Computed values

AlN, Va$_{\mathrm{N}}$–Zn$_{\mathrm{Al}}$ pair, charge -1, spin 1/2, about Cs symmetry, nucleus: Al with 3 N at 1.88 to 1.91 Å, with the most spin by DFT-HSE06 (remark: the isotropic part lacks core polarization) -> isotropic ²⁷Al HFCC 298 MHz, ²⁷Al anisotropic hyperfine constant b (A∥ = a + 2b) 19.0 MHz
alpha-Al$_{2}$O$_{3}$ (R$\bar{3}$c, no. 167), Va$_{\mathrm{Al}}$–Hf$_{\mathrm{Al}}$ pair, charge 0, spin 1, about C1 symmetry, nucleus: Al with 6 O at 1.82 to 1.98 Å, 1.93 Å from the atom with the most spin, mean of 2 alike by r²SCAN on HSE06 geometries (remark: the isotropic part lacks core polarization) -> isotropic ²⁷Al HFCC -10.5 MHz, ²⁷Al anisotropic hyperfine constant b (A∥ = a + 2b) 0.52 MHz